## Ag2HgSnSe2S2 [C2]
r2SCAN+rVV10 results
average vibrational frequency of the silver atoms: 70 cm^-1
average vibrational frequency of the mercury atoms: 55 cm^-1
average vibrational frequency of the tin atoms: 139 cm^-1
average vibrational frequency of the selenium atoms: 143 cm^-1
average vibrational frequency of the sulfur atoms: 243 cm^-1

## rock-salt CdS [Fm-3m]
r2SCAN results
highest polar longitudinal optical phonon frequency: 268 cm^-1
experiment: CdS (wurtzite, P63mc): zone-centre LO phonon = 307 cm⁻¹ (E1, Raman spectroscopy)